Simulation summary

Within r2SCAN+U, MnGeTeO₆ (P3̄1c) (evaluated at temperature T = 600 K) is found to have a median mean free path of heat-carrying phonons of 18 nm, a median group speed of heat-conducting phonon modes of 3.4 km/s and a median lifetime of heat-carrying phonons of 4.8 ps.